Computed values

Compound; Case; Method; Remark; C_Q (e²qQ/h) of ¹⁷O [MHz]
amorphous InGaZnO4 (cooled at 3 K/ps); "O atom (bonded to 1 In and 3 Zn; 3.65 Å from the defect) at an O vacancy (charge +2; the missing O was bonded to 1 In, 2 Ga and 1 Zn; nearest metals In at 2.2 Å, Zn at 2.4 Å, Ga at 2.5 Å, Ga at 2.8 Å and In at 3.1 Å)"; LAK on r2SCAN geometries; "such values missed their lab check; a learned potential made the glass"; -1.53